Calculated properties

(2×1)-reconstructed Si(100) with one H on every dimer atom after H→Cl exchange of 0.8 per nm², A = 1.18 nm² per surface cell; r2SCAN+rVV10 (remark: from a provisional projection); mean Cl-Si ICOHP for added Cl bonded to 1 Si: -6.87 eV; ⟨ICOBI⟩(Cl–Si), added Cl, CN_Si = 1: 0.87
Si0.5Ge0.5(100)-(2×1), with one H on each dimer atom, after replacing 3.3 H per nm² by Cl, 1.23 nm² cell; r2SCAN+rVV10 (remark: from a provisional projection; one random arrangement of the alloy); mean Cl-Si ICOHP for added Cl bonded to 1 Si: -7.03 eV; ⟨ICOBI⟩(Cl–Si), added Cl, CN_Si = 1: 0.89
4H-SiC(0001), with one H on each top Si atom, after adsorbing 3.1 HCl per nm², A = 0.98 nm² per surface cell; r2SCAN+rVV10 (remark: a rebuilt layer, which a real surface needn't reach; from a provisional projection; on the hexagonally stacked one of this polytype's two terraces); mean Cl-Si ICOHP for added Cl bonded to 1 Si: -7.34 eV; ⟨ICOBI⟩(Cl–Si), added Cl, CN_Si = 1: 0.87
originally pristine α-quartz SiO$_2$(0001) siloxane surface that has adsorbed 2.8 HCl per square nanometer, A = 1.44 nm² per surface cell; r2SCAN+rVV10 (remark: a rebuilt layer, which a real surface needn't reach; from a provisional projection); mean Cl-Si ICOHP for added Cl bonded to 1 Si: -8.38 eV; ⟨ICOBI⟩(Cl–Si), added Cl, CN_Si = 1: 0.93
initially clean β-Si$_3$N$_4$(10-10) with 13.6 Cl/nm² adsorbed, A = 1.32 nm² per surface cell; r2SCAN+rVV10 (remark: a rebuilt layer, which a real surface needn't reach; from a provisional projection); mean Cl-Si ICOHP for added Cl bonded to 1 Si: -7.85 eV; ⟨ICOBI⟩(Cl–Si), added Cl, CN_Si = 1: 0.90